{"compound": "perovskite (SrZrO3)_8 cell with 1 O missing and Zn occupying 1 of the Zr positions", "system": "lowest arrangement found, stress-free, space group P1", "method": "PBEsol", "remark": "not checked against measurements", "min. optical phonon freq. at Γ (39 atoms/cell, no NAC) [1/cm]": 59, "frequency of the highest zone-center optical mode (39 atoms per cell, no LO/TO splitting) [1/cm]": 790}